DFT results

compound & symmetry & theory & remark & net magnetization [Bohr magnetons per atom] \\
\hline
Si₂O(O₂)₃ & R3̄m & r2SCAN & - & 0.00 \\
α-VO(SO₄) & - & r²SCAN+U+rVV10 & the magnetic order is undecided & 0.14 \\
Sc5MoTcC7 & Amm2 & PBEsol & - & 0.00 \\
Sc₂TcAl & Fm3̄m & r2SCAN & - & 0.00 \\
AgBSe₂ & I4̄2d & r²SCAN+rVV10 & - & 0.00 \\
Hf₃ZrB₄ & Pmm2 & r2SCAN & - & 0.00 \\
Zr₇TiNb₈O₂₄N₈ & P1 & HSE06 & - & 0.00 \\
In₃S₄ & R3̄m & r2SCAN & - & 0.00 \\
Ag₂Ni₃Mn₃FePd(AsO₄)₂(PO₄)₄ & C2 & r2SCAN & - & 0.00 \\
CaGeN₂ & Pna2₁ & r2SCAN & - & 0.00 \\
GaAsHI & P3m1 & r²SCAN+rVV10 & - & 0.00 \\
InTaS₂ & P6₃/mmc & rev-vdW-DF2 & - & 0.00 \\
Li2NbMoO6 & R3 & r2SCAN & the magnetic order is undecided & 0.10 \\
Cr₃BeSiB₄ & Imm2 & PBEsol & - & 0.00 \\
TiCoRuAl & F4̄3m & r2SCAN & - & 0.00 \\
LiMg₄Ru₂H₁₃ & P6₃/mmc & r²SCAN+rVV10 & - & 0.00 \\
Cs₂ZnPb & Cmcm & r2SCAN & - & 0.00 \\
Cu3VO4 & Pmn21 & HSE06 & - & 0.00 \\
Cd₂Hf(CN₂)N₂ & P3̄m1 & r2SCAN & - & 0.00 \\
beta-SrSi₂ & I4₁/amd & r2SCAN & - & 0.00 \\
NiO2 & Pnma & r2SCAN & - & 0.00 \\
Ca3Hg3Sb4 & Cm & r2SCAN & - & 0.00 \\
Cd₂Te₃I₂Br₂ & P3̄m1 & r²SCAN+rVV10 & - & 0.00 \\
GeSe2 & I41/a & r²SCAN+rVV10 & - & 0.00 \\